Task: estimate the transition-state theory on rev-vdW-DF2//r2SCAN+rVV10 result for the reaction [C5H7O2]* + Mo(CO)6 → [C5H7O2]Mo(CO)5* + CO at a full inhibitor layer of acetylacetone (enol) (bound by Hacac + NH2* → C5H7O2* + NH3; 3.4 per nm²) on amorphous Si3N4 with 4.3 NH2 and 4.3 NH per nm² (1.16 nm² cell, gas at 10 Pa) (remark: not checked against measurements; its edge-sharing tetrahedra may be unusually reactive; one patch of a glass that a learned potential made; the slab has a lower form; with estimated vibrations).
Answer: log10(net TOF / s⁻¹) at 150 °C, without competing reactions -9.1, log10(net TOF / s⁻¹) at 250 °C, without competing reactions -7.2 and log10(net TOF / s⁻¹) at 350 °C, without competing reactions -5.9

Task: estimate the transition-state theory on optB88-vdW//r2SCAN+rVV10 result for the reaction Ru(chd)(CO)3 → Ru(chd)(CO)2* + CO (Ru(chd)(CO)3 = tricarbonyl(1,3-cyclohexadiene)ruthenium) at a full inhibitor layer of bis(dimethylamino)dimethylsilane (bound by SiMe2(NMe2)2 + H* → SiC4H12N* + C2H7N; 2.1 per nm²) on amorphous SiO2 with 4.1 OH per nm² (1.45 nm² cell, gas at 10 Pa) (remark: not checked against measurements; one patch of a glass that a learned potential made; the slab has a lower form; with estimated vibrations).
Answer: log10(net TOF / s⁻¹) at 150 °C, without competing reactions -16.2, log10(net TOF / s⁻¹) at 250 °C, without competing reactions -13.1 and log10(net TOF / s⁻¹) at 350 °C, without competing reactions -11.1

Q: What does transition-state theory on optB88-vdW//r2SCAN+rVV10 give for the reaction MoOCl4 → MoOCl3* + Cl* at a full inhibitor layer of butanethiol (bound by BuSH → C4H9* + S* + ½ H2; 2.7 per nm²), less one molecule per cell, on bare W(110) (1.48 nm² cell, gas at 10 Pa) (remark: not checked against measurements; other bonds change too; the product can fall back, so it assumes a further step that takes 1 s; with estimated vibrations)?
A: The log10(net TOF / s⁻¹) at 250 °C, without competing reactions is 4.1, the log10(net TOF / s⁻¹) at 400 °C, without competing reactions is 3.9 and the log10(net TOF / s⁻¹) at 550 °C, without competing reactions is 3.4.

Task: estimate the transition-state theory on rev-vdW-DF2//r2SCAN+rVV10 result for the reaction Ru(dmbd)(CO)3 → Ru(dmbd)(CO)2* + CO* (Ru(dmbd)(CO)3 = tricarbonyl(2,3-dimethylbutadiene)ruthenium) on bare Ru(0001) surface (10 Pa gas pressure, 1.01 nm² cell) (remark: this method missed its lab check on sticking probabilities; an upper limit; no saddle was found).
Answer: log10(net TOF / s⁻¹) at 150 °C, without competing reactions 4.2, log10(net TOF / s⁻¹) at 250 °C, without competing reactions 4.1, log10(net TOF / s⁻¹) at 350 °C, without competing reactions 4.1 and log10(net TOF / s⁻¹) at 450 °C, without competing reactions 4.1